Computed values

## monoclinic AgMgInTe3 (space group Cm, #8), temperature: 300, mass of: Ag, mass: 63.5
Boltzmann equation in r2SCAN+rVV10, with Ag's mass set to 63.5 results
mean lattice thermal conductivity at 300 K by the Boltzmann equation in r2SCAN, with one element's mass changed: 2.15 W/(m K)
lattice thermal conductivity in its best direction at 300 K by the Boltzmann equation in r2SCAN, with one element's mass changed: 2.44 W/(m K)
lattice thermal conductivity in its worst direction at 300 K by the Boltzmann equation in r2SCAN, with one element's mass changed: 1.96 W/(m K)
ratio of the best direction's lattice thermal conductivity to the worst's at 300 K by the Boltzmann equation in r2SCAN, with one element's mass changed: 1.25
mean lattice thermal conductivity with one isotope of each element at 300 K by the Boltzmann equation in r2SCAN, with one element's mass changed: 2.16 W/(m K)
mean width of the phonons, as a share of their frequency, at 300 K by the Boltzmann equation in r2SCAN, with one element's mass changed: 2.78 %

## thorite (thorium silicate), temperature: 300, mass of: Si, mass: 72.6
Boltzmann equation in r2SCAN, with Si's mass set to 72.6 results
mean lattice thermal conductivity at 300 K by the Boltzmann equation in r2SCAN, with one element's mass changed: 14.56 W/(m K)
lattice thermal conductivity in its best direction at 300 K by the Boltzmann equation in r2SCAN, with one element's mass changed: 17.04 W/(m K)
lattice thermal conductivity in its worst direction at 300 K by the Boltzmann equation in r2SCAN, with one element's mass changed: 13.32 W/(m K)
ratio of the best direction's lattice thermal conductivity to the worst's at 300 K by the Boltzmann equation in r2SCAN, with one element's mass changed: 1.28
mean lattice thermal conductivity with one isotope of each element at 300 K by the Boltzmann equation in r2SCAN, with one element's mass changed: 14.59 W/(m K)
mean width of the phonons, as a share of their frequency, at 300 K by the Boltzmann equation in r2SCAN, with one element's mass changed: 1.00 %

## orthorhombic Cd2ZnSe3 (space group Imm2, #44), temperature: 300, mass of: Zn, mass: 200.6
Boltzmann equation in r2SCAN+rVV10, with Zn's mass set to 200.6 results
mean lattice thermal conductivity at 300 K by the Boltzmann equation in r2SCAN, with one element's mass changed: 5.75 W/(m K)
lattice thermal conductivity in its best direction at 300 K by the Boltzmann equation in r2SCAN, with one element's mass changed: 6.26 W/(m K)
lattice thermal conductivity in its worst direction at 300 K by the Boltzmann equation in r2SCAN, with one element's mass changed: 5.48 W/(m K)
ratio of the best direction's lattice thermal conductivity to the worst's at 300 K by the Boltzmann equation in r2SCAN, with one element's mass changed: 1.14
mean lattice thermal conductivity with one isotope of each element at 300 K by the Boltzmann equation in r2SCAN, with one element's mass changed: 5.96 W/(m K)
mean width of the phonons, as a share of their frequency, at 300 K by the Boltzmann equation in r2SCAN, with one element's mass changed: 1.69 %

## tetragonal Y5AuTe4 (space group I4/m, #87), temperature: 300, mass of: Au, mass: 127.6
Boltzmann equation in r2SCAN+rVV10, with Au's mass set to 127.6 results
remark: without scattering by electrons; metallic, and in good metals electrons carry most of the heat; the lattice part leaves out scattering by electrons, so may be too high
mean lattice thermal conductivity at 300 K by the Boltzmann equation in r2SCAN, with one element's mass changed: 11.03 W/(m K)
lattice thermal conductivity in its best direction at 300 K by the Boltzmann equation in r2SCAN, with one element's mass changed: 15.13 W/(m K)
lattice thermal conductivity in its worst direction at 300 K by the Boltzmann equation in r2SCAN, with one element's mass changed: 8.99 W/(m K)
ratio of the best direction's lattice thermal conductivity to the worst's at 300 K by the Boltzmann equation in r2SCAN, with one element's mass changed: 1.68
mean lattice thermal conductivity with one isotope of each element at 300 K by the Boltzmann equation in r2SCAN, with one element's mass changed: 11.23 W/(m K)
lattice thermal conductivity along a at 300 K by the Boltzmann equation in r2SCAN, with one element's mass changed: 8.99 W/(m K)

## rhombohedral HgIn4P4S (space group R3m, #160), temperature: 300, mass of: Hg, mass: 114.8
Boltzmann equation in r2SCAN, with Hg's mass set to 114.8 results
mean lattice thermal conductivity at 300 K by the Boltzmann equation in r2SCAN, with one element's mass changed: 4.92 W/(m K)
lattice thermal conductivity in its best direction at 300 K by the Boltzmann equation in r2SCAN, with one element's mass changed: 6.30 W/(m K)
lattice thermal conductivity in its worst direction at 300 K by the Boltzmann equation in r2SCAN, with one element's mass changed: 2.16 W/(m K)
ratio of the best direction's lattice thermal conductivity to the worst's at 300 K by the Boltzmann equation in r2SCAN, with one element's mass changed: 2.92
mean lattice thermal conductivity with one isotope of each element at 300 K by the Boltzmann equation in r2SCAN, with one element's mass changed: 4.94 W/(m K)
mean width of the phonons, as a share of their frequency, at 300 K by the Boltzmann equation in r2SCAN, with one element's mass changed: 1.98 %

## tetragonal Li2ZnSnTe4 (space group I-42m, #121), temperature: 300, mass of: Sn, mass: 28.1
Boltzmann equation in r2SCAN, with Sn's mass set to 28.1 results
mean lattice thermal conductivity at 300 K by the Boltzmann equation in r2SCAN, with one element's mass changed: 5.69 W/(m K)
lattice thermal conductivity in its best direction at 300 K by the Boltzmann equation in r2SCAN, with one element's mass changed: 6.92 W/(m K)
lattice thermal conductivity in its worst direction at 300 K by the Boltzmann equation in r2SCAN, with one element's mass changed: 3.21 W/(m K)
ratio of the best direction's lattice thermal conductivity to the worst's at 300 K by the Boltzmann equation in r2SCAN, with one element's mass changed: 2.16
mean lattice thermal conductivity with one isotope of each element at 300 K by the Boltzmann equation in r2SCAN, with one element's mass changed: 5.91 W/(m K)
mean width of the phonons, as a share of their frequency, at 300 K by the Boltzmann equation in r2SCAN, with one element's mass changed: 1.14 %

## cubic ordered ZnSe0.25S0.75 (space group P-43m, #215), temperature: 300, mass of: Se, mass: 32.1
Boltzmann equation in r2SCAN+rVV10, with Se's mass set to 32.1 results
mean lattice thermal conductivity at 300 K by the Boltzmann equation in r2SCAN, with one element's mass changed: 32.79 W/(m K)
lattice thermal conductivity in its best direction at 300 K by the Boltzmann equation in r2SCAN, with one element's mass changed: 32.79 W/(m K)
lattice thermal conductivity in its worst direction at 300 K by the Boltzmann equation in r2SCAN, with one element's mass changed: 32.79 W/(m K)
ratio of the best direction's lattice thermal conductivity to the worst's at 300 K by the Boltzmann equation in r2SCAN, with one element's mass changed: 1.00
mean lattice thermal conductivity with one isotope of each element at 300 K by the Boltzmann equation in r2SCAN, with one element's mass changed: 36.43 W/(m K)
mean width of the phonons, as a share of their frequency, at 300 K by the Boltzmann equation in r2SCAN, with one element's mass changed: 1.54 %

## orthorhombic Sr2ScGaO5 (space group Ima2, #46), temperature: 300, mass of: Ga, mass: 300.0
Boltzmann equation in r2SCAN, with Ga's mass set to 300 results
mean lattice thermal conductivity at 300 K by the Boltzmann equation in r2SCAN, with one element's mass changed: 2.87 W/(m K)
lattice thermal conductivity in its best direction at 300 K by the Boltzmann equation in r2SCAN, with one element's mass changed: 2.97 W/(m K)
lattice thermal conductivity in its worst direction at 300 K by the Boltzmann equation in r2SCAN, with one element's mass changed: 2.69 W/(m K)
ratio of the best direction's lattice thermal conductivity to the worst's at 300 K by the Boltzmann equation in r2SCAN, with one element's mass changed: 1.11
mean lattice thermal conductivity with one isotope of each element at 300 K by the Boltzmann equation in r2SCAN, with one element's mass changed: 2.88 W/(m K)
mean width of the phonons, as a share of their frequency, at 300 K by the Boltzmann equation in r2SCAN, with one element's mass changed: 3.36 %

## tetragonal ordered Mg0.2Cd0.8Se (space group I-4, #82), temperature: 300, mass of: Mg, mass: 112.4
Boltzmann equation in r2SCAN+rVV10, with Mg's mass set to 112.4 results
mean lattice thermal conductivity at 300 K by the Boltzmann equation in r2SCAN, with one element's mass changed: 6.33 W/(m K)
lattice thermal conductivity in its best direction at 300 K by the Boltzmann equation in r2SCAN, with one element's mass changed: 6.71 W/(m K)
lattice thermal conductivity in its worst direction at 300 K by the Boltzmann equation in r2SCAN, with one element's mass changed: 5.57 W/(m K)
ratio of the best direction's lattice thermal conductivity to the worst's at 300 K by the Boltzmann equation in r2SCAN, with one element's mass changed: 1.21
mean lattice thermal conductivity with one isotope of each element at 300 K by the Boltzmann equation in r2SCAN, with one element's mass changed: 6.45 W/(m K)
mean width of the phonons, as a share of their frequency, at 300 K by the Boltzmann equation in r2SCAN, with one element's mass changed: 2.33 %

## monoclinic Mg2ZnS3 (space group Cc, #9), temperature: 300, mass of: Zn, mass: 24.3
Boltzmann equation in r2SCAN, with Zn's mass set to 24.3 results
mean lattice thermal conductivity at 300 K by the Boltzmann equation in r2SCAN, with one element's mass changed: 28.35 W/(m K)
lattice thermal conductivity in its best direction at 300 K by the Boltzmann equation in r2SCAN, with one element's mass changed: 29.89 W/(m K)
lattice thermal conductivity in its worst direction at 300 K by the Boltzmann equation in r2SCAN, with one element's mass changed: 26.94 W/(m K)
ratio of the best direction's lattice thermal conductivity to the worst's at 300 K by the Boltzmann equation in r2SCAN, with one element's mass changed: 1.11
mean lattice thermal conductivity with one isotope of each element at 300 K by the Boltzmann equation in r2SCAN, with one element's mass changed: 29.62 W/(m K)
mean width of the phonons, as a share of their frequency, at 300 K by the Boltzmann equation in r2SCAN, with one element's mass changed: 0.66 %

## spinel cadmium indate, temperature: 300, mass of: Cd, mass: 200.6
Boltzmann equation in r2SCAN, with Cd's mass set to 200.6 results
mean lattice thermal conductivity at 300 K by the Boltzmann equation in r2SCAN, with one element's mass changed: 13.10 W/(m K)
lattice thermal conductivity in its best direction at 300 K by the Boltzmann equation in r2SCAN, with one element's mass changed: 13.10 W/(m K)
lattice thermal conductivity in its worst direction at 300 K by the Boltzmann equation in r2SCAN, with one element's mass changed: 13.10 W/(m K)
ratio of the best direction's lattice thermal conductivity to the worst's at 300 K by the Boltzmann equation in r2SCAN, with one element's mass changed: 1.00
mean lattice thermal conductivity with one isotope of each element at 300 K by the Boltzmann equation in r2SCAN, with one element's mass changed: 13.27 W/(m K)
mean width of the phonons, as a share of their frequency, at 300 K by the Boltzmann equation in r2SCAN, with one element's mass changed: 1.56 %

## trigonal MgGeTeO6 (space group P-31c, #163), temperature: 300, mass of: Mg, mass: 12.0
Boltzmann equation in r2SCAN, with Mg's mass set to 12 results
mean lattice thermal conductivity at 300 K by the Boltzmann equation in r2SCAN, with one element's mass changed: 13.68 W/(m K)
lattice thermal conductivity in its best direction at 300 K by the Boltzmann equation in r2SCAN, with one element's mass changed: 16.96 W/(m K)
lattice thermal conductivity in its worst direction at 300 K by the Boltzmann equation in r2SCAN, with one element's mass changed: 7.11 W/(m K)
ratio of the best direction's lattice thermal conductivity to the worst's at 300 K by the Boltzmann equation in r2SCAN, with one element's mass changed: 2.39
mean lattice thermal conductivity with one isotope of each element at 300 K by the Boltzmann equation in r2SCAN, with one element's mass changed: 14.23 W/(m K)
mean width of the phonons, as a share of their frequency, at 300 K by the Boltzmann equation in r2SCAN, with one element's mass changed: 1.21 %

## rhombohedral Ag2Ta4O11 (space group R-3c, #167), temperature: 300, grain: 20, mass of: Ag, mass: 4.0
Boltzmann equation in r2SCAN, with Ag's mass set to 4 results
mean lattice thermal conductivity at 300 K by the Boltzmann equation in r2SCAN, with one element's mass changed: 1.69 W/(m K)
lattice thermal conductivity in its best direction at 300 K by the Boltzmann equation in r2SCAN, with one element's mass changed: 2.27 W/(m K)
lattice thermal conductivity in its worst direction at 300 K by the Boltzmann equation in r2SCAN, with one element's mass changed: 1.40 W/(m K)
ratio of the best direction's lattice thermal conductivity to the worst's at 300 K by the Boltzmann equation in r2SCAN, with one element's mass changed: 1.63
mean lattice thermal conductivity with one isotope of each element at 300 K by the Boltzmann equation in r2SCAN, with one element's mass changed: 1.69 W/(m K)
mean width of the phonons, as a share of their frequency, at 300 K by the Boltzmann equation in r2SCAN, with one element's mass changed: 7.00 %

## MgAl2SiN4 (space group I-42m), temperature: 300, mass of: Al, mass: 69.7
Boltzmann equation in r2SCAN, with Al's mass set to 69.7 results
mean lattice thermal conductivity at 300 K by the Boltzmann equation in r2SCAN, with one element's mass changed: 99.96 W/(m K)
lattice thermal conductivity in its best direction at 300 K by the Boltzmann equation in r2SCAN, with one element's mass changed: 103.96 W/(m K)
lattice thermal conductivity in its worst direction at 300 K by the Boltzmann equation in r2SCAN, with one element's mass changed: 91.96 W/(m K)
ratio of the best direction's lattice thermal conductivity to the worst's at 300 K by the Boltzmann equation in r2SCAN, with one element's mass changed: 1.13
mean lattice thermal conductivity with one isotope of each element at 300 K by the Boltzmann equation in r2SCAN, with one element's mass changed: 102.11 W/(m K)
mean width of the phonons, as a share of their frequency, at 300 K by the Boltzmann equation in r2SCAN, with one element's mass changed: 0.32 %

## hexagonal W5N6 (space group P63/mcm, #193), temperature: 300, grain: 20, mass of: N, mass: 56.0
Boltzmann equation in r2SCAN, with N's mass set to 56 results
remark: without scattering by electrons; metallic, and in good metals electrons carry most of the heat; the lattice part leaves out scattering by electrons, so may be too high
mean lattice thermal conductivity at 300 K by the Boltzmann equation in r2SCAN, with one element's mass changed: 23.19 W/(m K)
lattice thermal conductivity in its best direction at 300 K by the Boltzmann equation in r2SCAN, with one element's mass changed: 25.56 W/(m K)
lattice thermal conductivity in its worst direction at 300 K by the Boltzmann equation in r2SCAN, with one element's mass changed: 18.45 W/(m K)
ratio of the best direction's lattice thermal conductivity to the worst's at 300 K by the Boltzmann equation in r2SCAN, with one element's mass changed: 1.39
mean lattice thermal conductivity with one isotope of each element at 300 K by the Boltzmann equation in r2SCAN, with one element's mass changed: 23.68 W/(m K)
lattice thermal conductivity along a at 300 K by the Boltzmann equation in r2SCAN, with one element's mass changed: 25.56 W/(m K)

## rhombohedral ZnAlPSe (space group R3m, #160), temperature: 300, mass of: Se, mass: 300.0
Boltzmann equation in r2SCAN+rVV10, with Se's mass set to 300 results
mean lattice thermal conductivity at 300 K by the Boltzmann equation in r2SCAN, with one element's mass changed: 20.81 W/(m K)
lattice thermal conductivity in its best direction at 300 K by the Boltzmann equation in r2SCAN, with one element's mass changed: 23.10 W/(m K)
lattice thermal conductivity in its worst direction at 300 K by the Boltzmann equation in r2SCAN, with one element's mass changed: 16.23 W/(m K)
ratio of the best direction's lattice thermal conductivity to the worst's at 300 K by the Boltzmann equation in r2SCAN, with one element's mass changed: 1.42
mean lattice thermal conductivity with one isotope of each element at 300 K by the Boltzmann equation in r2SCAN, with one element's mass changed: 24.17 W/(m K)
mean width of the phonons, as a share of their frequency, at 300 K by the Boltzmann equation in r2SCAN, with one element's mass changed: 0.55 %

## monoclinic Mg2HgSe3 (space group Cc, #9), temperature: 300, mass of: Mg, mass: 200.6
Boltzmann equation in r2SCAN+rVV10, with Mg's mass set to 200.6 results
mean lattice thermal conductivity at 300 K by the Boltzmann equation in r2SCAN, with one element's mass changed: 1.65 W/(m K)
lattice thermal conductivity in its best direction at 300 K by the Boltzmann equation in r2SCAN, with one element's mass changed: 1.79 W/(m K)
lattice thermal conductivity in its worst direction at 300 K by the Boltzmann equation in r2SCAN, with one element's mass changed: 1.52 W/(m K)
ratio of the best direction's lattice thermal conductivity to the worst's at 300 K by the Boltzmann equation in r2SCAN, with one element's mass changed: 1.18
mean lattice thermal conductivity with one isotope of each element at 300 K by the Boltzmann equation in r2SCAN, with one element's mass changed: 1.68 W/(m K)
mean width of the phonons, as a share of their frequency, at 300 K by the Boltzmann equation in r2SCAN, with one element's mass changed: 2.01 %

## tetragonal ordered Mg0.5Hg0.5Te (space group I-42d, #122), temperature: 300, mass of: Mg, mass: 200.6
Boltzmann equation in r2SCAN, with Mg's mass set to 200.6 results
mean lattice thermal conductivity at 300 K by the Boltzmann equation in r2SCAN, with one element's mass changed: 1.14 W/(m K)
lattice thermal conductivity in its best direction at 300 K by the Boltzmann equation in r2SCAN, with one element's mass changed: 1.17 W/(m K)
lattice thermal conductivity in its worst direction at 300 K by the Boltzmann equation in r2SCAN, with one element's mass changed: 1.13 W/(m K)
ratio of the best direction's lattice thermal conductivity to the worst's at 300 K by the Boltzmann equation in r2SCAN, with one element's mass changed: 1.04
mean lattice thermal conductivity with one isotope of each element at 300 K by the Boltzmann equation in r2SCAN, with one element's mass changed: 1.15 W/(m K)
mean width of the phonons, as a share of their frequency, at 300 K by the Boltzmann equation in r2SCAN, with one element's mass changed: 3.64 %

## PbNd3O6 (space group R-3), temperature: 300, mass of: Pb, mass: 88.9
Boltzmann equation in r2SCAN, with Pb's mass set to 88.9 results
mean lattice thermal conductivity at 300 K by the Boltzmann equation in r2SCAN, with one element's mass changed: 4.79 W/(m K)
lattice thermal conductivity in its best direction at 300 K by the Boltzmann equation in r2SCAN, with one element's mass changed: 4.95 W/(m K)
lattice thermal conductivity in its worst direction at 300 K by the Boltzmann equation in r2SCAN, with one element's mass changed: 4.72 W/(m K)
ratio of the best direction's lattice thermal conductivity to the worst's at 300 K by the Boltzmann equation in r2SCAN, with one element's mass changed: 1.05
mean lattice thermal conductivity with one isotope of each element at 300 K by the Boltzmann equation in r2SCAN, with one element's mass changed: 4.81 W/(m K)
mean width of the phonons, as a share of their frequency, at 300 K by the Boltzmann equation in r2SCAN, with one element's mass changed: 2.47 %

## half-Heusler LaPdBi, temperature: 300, mass of: Pd, mass: 27.0
Boltzmann equation in r2SCAN, with Pd's mass set to 27 results
mean lattice thermal conductivity at 300 K by the Boltzmann equation in r2SCAN, with one element's mass changed: 4.67 W/(m K)
lattice thermal conductivity in its best direction at 300 K by the Boltzmann equation in r2SCAN, with one element's mass changed: 4.67 W/(m K)
lattice thermal conductivity in its worst direction at 300 K by the Boltzmann equation in r2SCAN, with one element's mass changed: 4.67 W/(m K)
ratio of the best direction's lattice thermal conductivity to the worst's at 300 K by the Boltzmann equation in r2SCAN, with one element's mass changed: 1.00
mean lattice thermal conductivity with one isotope of each element at 300 K by the Boltzmann equation in r2SCAN, with one element's mass changed: 4.67 W/(m K)
mean width of the phonons, as a share of their frequency, at 300 K by the Boltzmann equation in r2SCAN, with one element's mass changed: 2.40 %

## hexagonal LaHBr2 (space group P63/mmc, #194), temperature: 300, mass of: H, mass: 6.0
Boltzmann equation in r2SCAN+rVV10, with H's mass set to 6 results
mean lattice thermal conductivity at 300 K by the Boltzmann equation in r2SCAN, with one element's mass changed: 6.25 W/(m K)
lattice thermal conductivity in its best direction at 300 K by the Boltzmann equation in r2SCAN, with one element's mass changed: 8.77 W/(m K)
lattice thermal conductivity in its worst direction at 300 K by the Boltzmann equation in r2SCAN, with one element's mass changed: 1.22 W/(m K)
ratio of the best direction's lattice thermal conductivity to the worst's at 300 K by the Boltzmann equation in r2SCAN, with one element's mass changed: 7.21
mean lattice thermal conductivity with one isotope of each element at 300 K by the Boltzmann equation in r2SCAN, with one element's mass changed: 6.32 W/(m K)
mean width of the phonons, as a share of their frequency, at 300 K by the Boltzmann equation in r2SCAN, with one element's mass changed: 0.92 %

## rhombohedral Sc2SiTe (space group R-3m, #166), temperature: 300, mass of: Te, mass: 28.1
Boltzmann equation in r2SCAN, with Te's mass set to 28.1 results
remark: without scattering by electrons; metallic, and in good metals electrons carry most of the heat; the lattice part leaves out scattering by electrons, so may be too high
mean lattice thermal conductivity at 300 K by the Boltzmann equation in r2SCAN, with one element's mass changed: 18.76 W/(m K)
lattice thermal conductivity in its best direction at 300 K by the Boltzmann equation in r2SCAN, with one element's mass changed: 19.48 W/(m K)
lattice thermal conductivity in its worst direction at 300 K by the Boltzmann equation in r2SCAN, with one element's mass changed: 17.31 W/(m K)
ratio of the best direction's lattice thermal conductivity to the worst's at 300 K by the Boltzmann equation in r2SCAN, with one element's mass changed: 1.13
mean lattice thermal conductivity with one isotope of each element at 300 K by the Boltzmann equation in r2SCAN, with one element's mass changed: 18.92 W/(m K)
lattice thermal conductivity along a at 300 K by the Boltzmann equation in r2SCAN, with one element's mass changed: 19.48 W/(m K)

## ZnHfN2 (space group P3m1), temperature: 300, mass of: N, mass: 4.0
Boltzmann equation in r2SCAN, with N's mass set to 4 results
mean lattice thermal conductivity at 300 K by the Boltzmann equation in r2SCAN, with one element's mass changed: 10.35 W/(m K)
lattice thermal conductivity in its best direction at 300 K by the Boltzmann equation in r2SCAN, with one element's mass changed: 11.48 W/(m K)
lattice thermal conductivity in its worst direction at 300 K by the Boltzmann equation in r2SCAN, with one element's mass changed: 8.10 W/(m K)
ratio of the best direction's lattice thermal conductivity to the worst's at 300 K by the Boltzmann equation in r2SCAN, with one element's mass changed: 1.42
mean lattice thermal conductivity with one isotope of each element at 300 K by the Boltzmann equation in r2SCAN, with one element's mass changed: 10.52 W/(m K)
mean width of the phonons, as a share of their frequency, at 300 K by the Boltzmann equation in r2SCAN, with one element's mass changed: 2.42 %

## MgZn2Te3 (space group Cc), temperature: 300, mass of: Zn, mass: 112.4
Boltzmann equation in r2SCAN+rVV10, with Zn's mass set to 112.4 results
mean lattice thermal conductivity at 300 K by the Boltzmann equation in r2SCAN, with one element's mass changed: 6.34 W/(m K)
lattice thermal conductivity in its best direction at 300 K by the Boltzmann equation in r2SCAN, with one element's mass changed: 6.73 W/(m K)
lattice thermal conductivity in its worst direction at 300 K by the Boltzmann equation in r2SCAN, with one element's mass changed: 5.83 W/(m K)
ratio of the best direction's lattice thermal conductivity to the worst's at 300 K by the Boltzmann equation in r2SCAN, with one element's mass changed: 1.15
mean lattice thermal conductivity with one isotope of each element at 300 K by the Boltzmann equation in r2SCAN, with one element's mass changed: 6.50 W/(m K)
mean width of the phonons, as a share of their frequency, at 300 K by the Boltzmann equation in r2SCAN, with one element's mass changed: 1.08 %

## zincblende magnesium selenide (space group F-43m, #216), temperature: 300, mass of: Mg, mass: 112.4
Boltzmann equation in r2SCAN+rVV10, with Mg's mass set to 112.4 results
mean lattice thermal conductivity at 300 K by the Boltzmann equation in r2SCAN, with one element's mass changed: 13.80 W/(m K)
lattice thermal conductivity in its best direction at 300 K by the Boltzmann equation in r2SCAN, with one element's mass changed: 13.80 W/(m K)
lattice thermal conductivity in its worst direction at 300 K by the Boltzmann equation in r2SCAN, with one element's mass changed: 13.80 W/(m K)
ratio of the best direction's lattice thermal conductivity to the worst's at 300 K by the Boltzmann equation in r2SCAN, with one element's mass changed: 1.00
mean lattice thermal conductivity with one isotope of each element at 300 K by the Boltzmann equation in r2SCAN, with one element's mass changed: 14.70 W/(m K)
mean width of the phonons, as a share of their frequency, at 300 K by the Boltzmann equation in r2SCAN, with one element's mass changed: 1.30 %

## orthorhombic TiSn8GeO20 (space group Cmm2, #35), temperature: 300, mass of: Ge, mass: 47.9
Boltzmann equation in r2SCAN, with Ge's mass set to 47.9 results
mean lattice thermal conductivity at 300 K by the Boltzmann equation in r2SCAN, with one element's mass changed: 17.48 W/(m K)
lattice thermal conductivity in its best direction at 300 K by the Boltzmann equation in r2SCAN, with one element's mass changed: 19.63 W/(m K)
lattice thermal conductivity in its worst direction at 300 K by the Boltzmann equation in r2SCAN, with one element's mass changed: 15.78 W/(m K)
ratio of the best direction's lattice thermal conductivity to the worst's at 300 K by the Boltzmann equation in r2SCAN, with one element's mass changed: 1.24
mean lattice thermal conductivity with one isotope of each element at 300 K by the Boltzmann equation in r2SCAN, with one element's mass changed: 17.97 W/(m K)
mean width of the phonons, as a share of their frequency, at 300 K by the Boltzmann equation in r2SCAN, with one element's mass changed: 1.22 %

## hexagonal Sn5W8O22 (space group P63/m, #176), temperature: 300, mass of: W, mass: 297.0
Boltzmann equation in r2SCAN, with W's mass set to 297 results
mean lattice thermal conductivity at 300 K by the Boltzmann equation in r2SCAN, with one element's mass changed: 3.16 W/(m K)
lattice thermal conductivity in its best direction at 300 K by the Boltzmann equation in r2SCAN, with one element's mass changed: 3.66 W/(m K)
lattice thermal conductivity in its worst direction at 300 K by the Boltzmann equation in r2SCAN, with one element's mass changed: 2.14 W/(m K)
ratio of the best direction's lattice thermal conductivity to the worst's at 300 K by the Boltzmann equation in r2SCAN, with one element's mass changed: 1.71
mean lattice thermal conductivity with one isotope of each element at 300 K by the Boltzmann equation in r2SCAN, with one element's mass changed: 3.24 W/(m K)
mean width of the phonons, as a share of their frequency, at 300 K by the Boltzmann equation in r2SCAN, with one element's mass changed: 1.62 %

## tetragonal CuMg2GaTe4 (space group I-42m, #121), temperature: 300, mass of: Te, mass: 79.0
Boltzmann equation in r2SCAN, with Te's mass set to 79 results
mean lattice thermal conductivity at 300 K by the Boltzmann equation in r2SCAN, with one element's mass changed: 6.56 W/(m K)
lattice thermal conductivity in its best direction at 300 K by the Boltzmann equation in r2SCAN, with one element's mass changed: 6.87 W/(m K)
lattice thermal conductivity in its worst direction at 300 K by the Boltzmann equation in r2SCAN, with one element's mass changed: 5.94 W/(m K)
ratio of the best direction's lattice thermal conductivity to the worst's at 300 K by the Boltzmann equation in r2SCAN, with one element's mass changed: 1.16
mean lattice thermal conductivity with one isotope of each element at 300 K by the Boltzmann equation in r2SCAN, with one element's mass changed: 6.69 W/(m K)
mean width of the phonons, as a share of their frequency, at 300 K by the Boltzmann equation in r2SCAN, with one element's mass changed: 1.20 %

## Er2CTe (space group P63/mmc), temperature: 300, mass of: C, mass: 36.0
Boltzmann equation in r2SCAN+rVV10, with C's mass set to 36 results
remark: without scattering by electrons; metallic, and in good metals electrons carry most of the heat; the lattice part leaves out scattering by electrons, so may be too high
mean lattice thermal conductivity at 300 K by the Boltzmann equation in r2SCAN, with one element's mass changed: 4.82 W/(m K)
lattice thermal conductivity in its best direction at 300 K by the Boltzmann equation in r2SCAN, with one element's mass changed: 4.82 W/(m K)
lattice thermal conductivity in its worst direction at 300 K by the Boltzmann equation in r2SCAN, with one element's mass changed: 4.80 W/(m K)
ratio of the best direction's lattice thermal conductivity to the worst's at 300 K by the Boltzmann equation in r2SCAN, with one element's mass changed: 1.00
mean lattice thermal conductivity with one isotope of each element at 300 K by the Boltzmann equation in r2SCAN, with one element's mass changed: 4.90 W/(m K)
lattice thermal conductivity along a at 300 K by the Boltzmann equation in r2SCAN, with one element's mass changed: 4.82 W/(m K)

## 2H-tin disulfide, temperature: 300, mass of: S, mass: 79.0
Boltzmann equation in r2SCAN+rVV10, with S's mass set to 79 results
mean lattice thermal conductivity at 300 K by the Boltzmann equation in r2SCAN, with one element's mass changed: 9.47 W/(m K)
lattice thermal conductivity in its best direction at 300 K by the Boltzmann equation in r2SCAN, with one element's mass changed: 13.33 W/(m K)
lattice thermal conductivity in its worst direction at 300 K by the Boltzmann equation in r2SCAN, with one element's mass changed: 1.74 W/(m K)
ratio of the best direction's lattice thermal conductivity to the worst's at 300 K by the Boltzmann equation in r2SCAN, with one element's mass changed: 7.64
mean lattice thermal conductivity with one isotope of each element at 300 K by the Boltzmann equation in r2SCAN, with one element's mass changed: 9.60 W/(m K)
mean width of the phonons, as a share of their frequency, at 300 K by the Boltzmann equation in r2SCAN, with one element's mass changed: 1.29 %

## tetragonal ordered Mg0.5Cd0.5SnP2 (space group I-4, #82), temperature: 300, mass of: Mg, mass: 112.4
Boltzmann equation in r2SCAN, with Mg's mass set to 112.4 results
mean lattice thermal conductivity at 300 K by the Boltzmann equation in r2SCAN, with one element's mass changed: 20.42 W/(m K)
lattice thermal conductivity in its best direction at 300 K by the Boltzmann equation in r2SCAN, with one element's mass changed: 21.23 W/(m K)
lattice thermal conductivity in its worst direction at 300 K by the Boltzmann equation in r2SCAN, with one element's mass changed: 20.01 W/(m K)
ratio of the best direction's lattice thermal conductivity to the worst's at 300 K by the Boltzmann equation in r2SCAN, with one element's mass changed: 1.06
mean lattice thermal conductivity with one isotope of each element at 300 K by the Boltzmann equation in r2SCAN, with one element's mass changed: 21.86 W/(m K)
mean width of the phonons, as a share of their frequency, at 300 K by the Boltzmann equation in r2SCAN, with one element's mass changed: 0.42 %

## orthorhombic Bi2TiO5 (space group Cmc21, #36), temperature: 300, mass of: Bi, mass: 47.9
Boltzmann equation in r2SCAN, with Bi's mass set to 47.9 results
mean lattice thermal conductivity at 300 K by the Boltzmann equation in r2SCAN, with one element's mass changed: 1.74 W/(m K)
lattice thermal conductivity in its best direction at 300 K by the Boltzmann equation in r2SCAN, with one element's mass changed: 1.92 W/(m K)
lattice thermal conductivity in its worst direction at 300 K by the Boltzmann equation in r2SCAN, with one element's mass changed: 1.58 W/(m K)
ratio of the best direction's lattice thermal conductivity to the worst's at 300 K by the Boltzmann equation in r2SCAN, with one element's mass changed: 1.21
mean lattice thermal conductivity with one isotope of each element at 300 K by the Boltzmann equation in r2SCAN, with one element's mass changed: 1.74 W/(m K)
mean width of the phonons, as a share of their frequency, at 300 K by the Boltzmann equation in r2SCAN, with one element's mass changed: 6.89 %